Simulation summary

B$_{2}$NiPr [Amm2, no. 38]
functional: PBEsol
remark: not the ground state
net magnetization: 0.43 μB/atom

NaFeO6I [P312]
functional: TASK
net magnetization: 0.44 μB/atom